First-principles data

Sc2In3AlN6 (#10) / DFT (r2SCAN) / mixing energy relative to Sc5AlN6 and In5AlN6 in the P2/m structure: 40.75 meV atom⁻¹